Computed values

Cd$_{2}$BaGe$_{2}$ in I4/mmm by DFT-r2SCAN => ρ(300 K) 52.6 μΩ cm